DFT results

When Naᵢ in brianite (Na₂CaMg(PO₄)₂) is calculated with r2SCAN, the binding energy of one added Na atom is -3.39 eV, the voltage for one added Na atom is -3.39 V and the volume that one added Na atom takes up is 41.1 Å³.

When Naᵢ in Na₂Si₂O₅ [P2₁/c] is calculated with r2SCAN, the binding energy of one added Na atom is -1.49 eV, the voltage for one added Na atom is -1.49 V, the volume that one added Na atom takes up is 19.3 Å³, the change of the cell's net moment with one Na atom added is 0.00 μB and the voltage at which the first Na enters is -1.49 V.

When Naᵢ in Na₃Ga₃Te₂O₁₂ [Ia3̄d] is calculated with r2SCAN, the binding energy of one added Na atom is -0.17 eV, the voltage for one added Na atom is -0.17 V, the volume that one added Na atom takes up is 19.5 Å³, the change of the cell's net moment with one Na atom added is 0.00 μB and the voltage at which the first Na enters is -0.17 V.

We ran r2SCAN on interstitial Na in NaSr3SbO6 [R-3c] and found that its binding energy of one added Na atom is -2.74 eV, its voltage for one added Na atom is -2.74 V, its volume that one added Na atom takes up is 13.8 Å³, its change of the cell's net moment with one Na atom added is 0.96 μB and its voltage at which the first Na enters is -2.74 V.